Formula, Symmetry, Theory, Result
monoclinic Ac₂BeO₄, P2₁/c, "r2SCAN, of the electrons alone, at long wavelengths", optical birefringence 0.043; optical refractive index 2.075
hexagonal ZrMoC₂, P6₃/mmc, r2SCAN meta-GGA, heat of formation -0.53 eV atom⁻¹